{"formula": "CaPaAsO2", "sg": "I4mm", "xc": "r2SCAN shifted to the HSE06 gap", "n⊥c (λ = 589 nm)": 3.87, "refractive index for 589 nm light polarised parallel to the c-axis": 3.81}
{"formula": "As4Cu2LaSc", "sg": "P4mm", "xc": "r2SCAN meta-GGA", "average Bader charge of La [e]": 1.54, "average Bader charge of Sc [e]": 1.65, "average Bader charge of Cu [e]": 0.11, "average Bader charge of As [e]": -0.85}
{"formula": "CrNbO4", "sg": "C2/m", "xc": "r2SCAN+U", "electron density-of-states effective mass [m0]": 5.6, "effective density of states for electrons at room temperature [cm^-3]": 3.3e+20, "energy of the next same-spin conduction band above the lowest conduction band [eV]": 0.01, "hole effective mass mh* [m0]": 3.8, "density of states effective mass of holes [m0]": 4.0, "valence band effective density of states Nv at room temperature [cm^-3]": 2e+20}
{"formula": "Rb2MnZr3S8", "sg": "R3m", "xc": "r2SCAN+rVV10", "VB1–VB2 splitting in the spin channel of the VBM [eV]": 0.18}